3-atom nickel cluster supported on the bare (10-10) surface of wurtzite ZnO, best structure from the search, no reaction with the substrate
functional: rev-vdW-DF2
remark: the same calculation in r2SCAN+rVV10 missed its lab check; the intact adatom is only metastable; rests on an intact structure that is metastable against reacting with the surface
cluster binding energy per atom vs. separated adatoms on the surface (positive = bound): 0.78 eV
adatom detachment energy (one atom, final state an isolated adatom): 1.25 eV

dried non-crystalline SiO2 with strained, surface-exposed Si and free OH at an areal density of 1.4 nm⁻², N atom (bonded to 2 C and Zr; one of 3 alike) of intact adsorbed Zr(NEtMe)4, areal coverage of 0.69 per square nanometer
functional: PBEsol ΔSCF on r²SCAN+rVV10 geometries
remark: not checked against measurements; one small patch, and a learned potential made the glass; the surface is metastable, as it has a lower form; at best metastable, as a reacted form is lower
N 1s binding energy minus that of N bonded to 2 C and Zr in gas-phase Zr(NEtMe)4: 0.56 eV

C2H6 adsorbed on Al/Cu-terminated η2-CuAl (001) (b < c < a axis convention)
functional: detailed balance with unit sticking on r²SCAN+rVV10//rev-vdW-DF2
remark: the same calculation in rev-vdW-DF2 missed its lab check on binding energies
log10 of the desorption rate constant in s⁻¹ at 200 °C: 11.5
log10 of the desorption rate constant in s⁻¹ at 300 °C: 11.8
log10 of the desorption rate constant in s⁻¹ at 400 °C: 12.0

2H-WSe2 (P63/mmc) with Zr on 4.17% of the W sites (6.7×10²⁰ cm⁻³), bulk layered crystal, periodic array of neutral dopants, at the undoped r2SCAN+rVV10 lattice, no spin-orbit coupling
functional: LAK on r²SCAN+rVV10 geometries
remark: the same calculation in HSE06 missed its lab check
optical hole mass with EF shifted rigidly in the undoped host bands to give the same hole count: 0.839 m_0
unscreened plasma energy Ep for an equal density of holes in the frozen band structure of the undoped crystal: 1.49 eV

InP(110), clean surface, band of the Hf-P stretch of P bonded to Hf and three In (mixed with the symmetric Hf-Cl stretch of Cl bonded to Hf and In; motion of the slab's own bonds; one mode per cell) at the reacting site after the step HfCl4 → HfCl3* + Cl*, computational cell 1.5 nm² in area
functional: rev-vdW-DF2
remark: the product may have lower forms
band position (harmonic approximation): 355 cm⁻¹

amorphous Si3N4 terminated with 4.3 F and 4.3 NH per nm², surface N atom (bonded to H and 2 Si, and to Al of the adsorbate; 0.8 Å below the adsorbate-free surface's top heavy atom) beside intact adsorbed AlMe2Cl, areal coverage of 0.86 per square nanometer
functional: r²SCAN on r²SCAN+rVV10 geometries
remark: one small patch, and a learned potential made the glass; the surface is metastable, as it has a lower form
initial-state Bader charge of N (no core hole): -2.03 e
QTAIM charge of N in the presence of the core hole, including the hole's charge: -1.63 e

a-In-Zn-O (cation ratio In:Zn = 1:2), O atom (neighbours Zn at 1.97 Å (which has 4 O), Zn at 2.08 Å (5 O), In at 2.17 Å (6 O), Zn at 2.37 Å (4 O); 2.57 Å from the defect) at interstitial H (charge -1; as H on metal; nearest metals Zn at 1.6 Å, In at 1.8 Å, Zn at 2.3 Å, Zn at 3.3 Å and In at 3.4 Å)
functional: r2SCAN
remark: not checked against measurements; a learned potential made the glass; usually not the lowest form at this charge; without the cell's charged background, about 0.2 eV higher per unit of positive charge; with the core hole its sign may differ
initial-state O 1s binding energy relative to the average for oxygen in the defect-free film: -0.52 eV
initial-state O 1s core-level binding energy shift relative to the same atom in the defect-free structure: -0.63 eV

gas-phase reaction CrCp2 + NH3 → CrCp(NH2) + CpH
functional: transition-state theory on CCSD(T)//PBE0-D3(BJ)
remark: not checked against measurements; a ground state's spin is unsure; the program warned about an electronic state; the products need a change of spin; the barrier from the reactants' complex may be much higher
log10(k_obs/s⁻¹) under pseudo-first-order conditions, 100 Pa co-reactant, 200 °C: -17.3
log10(k_obs/s⁻¹) under pseudo-first-order conditions, 100 Pa co-reactant, 300 °C: -13.8
log10(k_obs/s⁻¹) under pseudo-first-order conditions, 100 Pa co-reactant, 400 °C: -11.3

the reaction HCOOH* → HCO* + OH* on Mo(110) precovered with 1.8 CH2CHCHCH2 per nm², 1.12 nm² cell
functional: r²SCAN+rVV10//rev-vdW-DF2
remark: the same calculation in rev-vdW-DF2 missed its lab check on clean surfaces' barriers; the layer has a lower arrangement that the search missed
activation barrier relative to the adsorbed reactant: 0.22 eV
reverse Ea relative to isolated adsorbed products: 1.91 eV
change in apparent activation energy relative to the clean surface, both measured from the gas phase: 0.01 eV

interstitial Bi impurity in hydrogenated silicon nitride dielectric (amorphous SiN:H, [H] = 20 at.%), net charge +1, Fermi energy at midgap, cell average over ground-state sites
functional: r²SCAN+rVV10 on r²SCAN geometries
remark: not checked against measurements; the glass is a bond-switching model; the guest binds to a flaw of the glass in some cells
E_sol vs. bulk Bi: 2.33 eV
solution energy relative to a free Bi atom: -0.22 eV

TiSi2 (titanium disilicide) (Fddd, No. 70), substrate-free layer, 1.24 nm thick, parallel to the (111) plane, a < b < c setting, 20 atomic layers, Si-terminated on both faces with the cut 0.28 Å above the next Si layer, ordered Cl adlayer of 4.4 atoms/nm² on the top face
functional: RPBE on rescaled r²SCAN geometries
remark: not checked against measurements; for the clean film: partly reconstructed from the ideal cut
adsorption energy per Cl atom relative to ½ Cl2 (negative = bound, no ZPE): -1.70 eV

a-In-Ga-O (cation ratio In:Ga = 2:1), In atom (neighbours O at 2.06, 2.17, 2.18, 2.23, 2.25 and 2.30 Å; nearest metal In at 3.26 Å), defect-free quenched configuration #3
functional: HSE06 ΔSCF on r²SCAN geometries
remark: not checked against measurements; a learned potential made the glass
core-electron binding energy shift ΔCEBE of In 3d from the In mean in the defect-free film: -0.24 eV

HfSiO4 (hafnium silicate) (I4_1/amd, No. 141), silicon on the hafnium site paired with the hydrogen interstitial (Si_{Hf}–H_{i}), charge 0, spin 1/2, about C1 symmetry, nucleus: Hf with 8 O at 2.07 to 2.27 Å, 6.97 Å from the atom with the most spin
functional: r²SCAN on HSE06 geometries
remark: this charge is never the stable one; the isotropic part lacks core polarization
isotropic hyperfine coupling constant of ¹⁷⁷Hf: 2.17 MHz
¹⁷⁷Hf anisotropic hyperfine parameter b (A∥ = a + 2b): 0.12 MHz

Si(111), with one H on each top Si atom, etch step Cl2(g) → Cl (on a further Si) + Cl (on its neighbour Si), with the surface's Si-Si and Si-Si parted, and Si-H formed (the first reaction of Cl2 near the Si-Si back bond of (*Si)3SiH), 1.15 nm² cell
functional: rev-vdW-DF2//r²SCAN+rVV10
remark: r2SCAN+rVV10 missed its lab check on barriers; another bond may react more easily
reaction barrier with respect to the adsorbed reactant: 0.48 eV
transition-state energy relative to the separated reactants: 0.22 eV
transition-state energy relative to the final state, ETS − EFS: 1.23 eV
overall activation energy, taken as the largest climb from any state to a later one: 0.48 eV

amorphous GeSe2, reaction Se-Se + HCl → Se-Cl + H-Se of one molecule with one Se-Se bond, mean over 3 typical bonds
functional: r²SCAN+rVV10
remark: this method missed its lab check on reaction energies; a learned potential made the glass; many such bonds gave no path; at some sites the attacked bond doesn't fully break
energy of reaction from the separated gas molecule and glass, negative when energetically favored: 0.56 eV

Nb on Ta's site in amorphous Ta39Al14N47, mean over sites
functional: r2SCAN
remark: a learned potential made the glass
QB(Nb): 1.30 e
atoms-in-molecules (AIM) volume of Nb: 14.0 Å3
Nb magnetic moment: 0 Bohr magnetons
distance from Nb to its nearest neighbor: 2.10 angstrom